DFT results

Formula; Space group; Theory; Shear modulus G [GPa]; Young's modulus [GPa]
MgAl2Se4; I-4; r2SCAN+rVV10; 21; 55
NbO4Si; I41/amd; r²SCAN; 87; 230